Within r2SCAN, an In atom (bonded to 6 O; 2.60 Å from the defect) at an O vacancy holding two H (charge +2; as one H on metal and a hydroxyl; the missing O was bonded to 2 Ga and 1 Zn; nearest metals Ga at 1.8 Å, Ga at 1.9 Å, Zn at 2.5 Å, Zn at 3.9 Å and Ga at 3.9 Å) in amorphous InGaZnO4 (remark: not checked against measurements; a learned potential made the glass; without the cell's charged background, about 0.2 eV higher per unit of positive charge; with the core hole its sign may differ) is found to have a ΔEB(In 1s, initial state) with respect to the pristine-film In average of -0.24 eV and an initial-state In 1s core-level binding energy shift relative to the same atom in the defect-free structure of -0.07 eV.